Calculated properties

| crystal | system | theory | shortest nonbonded distance from adsorbate H to surface O [Å] | largest change in Zr-N bond length on adsorption [Å] | largest change in C-C bond length on adsorption [Å] |
|---|---|---|---|---|---|
| Zr(NEtMe)4 adsorbed on bare α-quartz SiO2(0001), closed by siloxane bridges | adsorbed without dissociation, 0.70/nm² | r²SCAN+rVV10 | 2.56 | -0.015 | -0.010 |